{"formula": "Ti2Nb2CrN5", "sg": "R-3m", "case": "R-3m-type order, 14% pairs of dissimilar atoms", "xc": "MACE-MPA-0 (machine-learned potential)", "E − E(R-3m order, 29% unlike pairs) [meV per atom]": 17.03}